DFT results

| Crystal | Space group | Theory | Remark | Result |
|---|---|---|---|---|
| BTe | R-3m | HSE06 with spin–orbit coupling | - | Seebeck coefficient S of the undoped material at 900 K -59 μV/K |
| MoAl3 | C2/m | HSE06 with spin–orbit coupling | - | zero-doping Seebeck coefficient at 900 K in the third most conductive principal direction 63 μV/K |
| Ca3In2As4 | Pnnm | r2SCAN with spin–orbit coupling | The undoped crystal's own electrons and holes change the coefficient by 10 μV/K or more up to 10¹⁸ per cm³ at 900 K, and the second set's often at heavier doping and lower temperature too. Those values hang on the gap, and on giving electrons and holes the same relaxation time. r2SCAN usually makes a gap too narrow. HSE06 gives these bands a gap of 0.82 eV | intrinsic a-axis thermopower at 300 K -46 μV/K; intrinsic Seebeck coefficient along the b axis at 900 K -56 μV/K |
| CdZn4Se5 | R3m, rhombohedral | r2SCAN with spin–orbit coupling | - | Seebeck coefficient S of the undoped material at 600 K -843 μV/K |
| Re2SbO6 | C2/c | HSE06 with spin–orbit coupling | - | zero-doping Seebeck coefficient at 600 K in the third most conductive principal direction 13 μV/K; zero-doping Seebeck coefficient at 900 K in the third most conductive principal direction 19 μV/K |
| vacancy-ordered double perovskite rubidium hexaiodoplatinate(IV) | - | HSE06 with spin–orbit coupling | - | Seebeck coefficient S of the undoped material at 600 K -468 μV/K; Seebeck coefficient S of the undoped material at 900 K -336 μV/K |
| SrGaAlTe4 | P4/nbm, tetragonal | HSE06 with spin–orbit coupling | - | intrinsic a-axis thermopower at 600 K -700 μV/K; S_c (undoped, 600 K) -248 μV/K |
| Zn2In2S5 | P6_3mc, hexagonal | r2SCAN with spin–orbit coupling | The undoped crystal's own electrons and holes change the coefficient by 10 μV/K or more up to 10¹⁹ per cm³ at 600 K and up to 10¹⁹ at 900 K, and the second set's often at heavier doping and lower temperature too. Those values, of which some even have their sign reversed, hang on the gap, and on giving electrons and holes the same relaxation time. r2SCAN usually makes a gap too narrow. HSE06 gives these bands a gap of 0.85 eV | S_c (undoped, 300 K) -694 μV/K; S_c (undoped, 600 K) -384 μV/K |
| Ba2ZnHfS5 | Cmc2_1, orthorhombic | r2SCAN with spin–orbit coupling | The undoped crystal's own electrons and holes change the coefficient by 10 μV/K or more up to 10¹⁸ per cm³ at 900 K, and the second set's often at heavier doping and lower temperature too. Those values hang on the gap, and on giving electrons and holes the same relaxation time. r2SCAN usually makes a gap too narrow. HSE06 gives these bands a gap of 1.90 eV | intrinsic a-axis thermopower at 600 K -885 μV/K; intrinsic Seebeck coefficient along the b axis at 600 K 407 μV/K; S_c (undoped, 600 K) -438 μV/K |
| BaP8 | P-1, triclinic | HSE06 with spin–orbit coupling | - | Seebeck coeff. (intrinsic, 2nd most conductive direction, 900 K) -94 μV/K |
| HfSiTe | P4/nmm | HSE06 with spin–orbit coupling | - | intrinsic a-axis thermopower at 300 K -1 μV/K; intrinsic a-axis thermopower at 900 K -2 μV/K |
| HfS3 (hafnium trisulphide) | P2_1/m, monoclinic | HSE06 with spin–orbit coupling | - | Seebeck coefficient along the maximum-conductivity direction at zero doping and T = 900 K -326 μV/K; Seebeck coeff. (intrinsic, 2nd most conductive direction, 900 K) -424 μV/K; zero-doping Seebeck coefficient at 900 K in the third most conductive principal direction 1101 μV/K |